DFT results

[r2SCAN ΔSCF on r2SCAN+rVV10 geometries] adsorbate-free Cu (111) facet, Co atom (in C4CoO4; bonded to 4 C, and to 3 Cu of the surface; one of 2 alike) of reacted Co2(CO)8 (split into 2 × C4CoO4 (on Cu)), θ = 1.14 nm⁻² (remark: not checked against measurements; other products may be lower; less sure for a transition metal in a compound): E_B(Co 2p3/2) + Φ(adsorbate-free surface) − E_B(Co 2p3/2, Co bonded to 5 C and Co in Co₂(CO)₈ gas) = -2.59 eV, Co 2p3/2 XPS shift, initial-state part (ref. Co bonded to 5 C and 1 Co in Co₂(CO)₈ gas, Φ of adsorbate-free surface added) = -0.42 eV, screening contribution to the Co 2p3/2 binding energy shift with respect to Co bound to 5 C and Co in gaseous Co₂(CO)₈ (adsorbate-free surface work function added) = -2.17 eV
[LAK ΔSCF on r2SCAN geometries] In-Zn-O in the amorphous phase (In:Zn at. ratio 5:1), pristine structure from quench run 7 (remark: such values missed their lab check; a learned potential made the glass): Δ(ΔBE) vs. crystalline In₂O₃ (mean O 1s BE minus mean In 3d BE) = -0.14 eV, Δ(ΔBE) vs. crystalline ZnO (mean O 1s BE minus mean Zn 2p BE) = -0.55 eV
[RPBE//rev-vdW-DF2] reaction 3/4 Co(s) + H2O2(g) → 1/4 Co3O4(s) + H2O(g) (remark: not checked against measurements): reaction energy from total electronic energies = -2.64 eV, reaction free energy at 200 °C with each gas at 1 bar = -2.51 eV, reaction free energy at 300 °C with each gas at 1 bar = -2.48 eV, reaction free energy at 400 °C with each gas at 1 bar = -2.44 eV
[RPBE ΔSCF on r2SCAN+rVV10 geometries] bare TiN(100), F atom (bonded to Ti of the surface) of the adsorbed product of the step WF6 → WF5* + F*, coverage 0.86 per nm² (remark: not checked against measurements; the program warned about the relaxation's electronic state; the product may have lower forms): F 1s BE shift (after adding the work function of the surface without adsorbates, reference: F attached to W in WF₆ vapor) = -6.65 eV